* hexagonal TiB2 (titanium diboride) (No. 191), AlB2-type phase, stretched in the [0001] direction under uniaxial stress conditions: r2SCAN min. phonon freq. (17.5% tensile strain, small-supercell q-points, excl. Γ acoustic modes, imaginary if < 0) 5.32 THz, min. phonon freq. (25% tensile strain, small-supercell q-points, excl. Γ acoustic modes, imaginary if < 0) 1.35 THz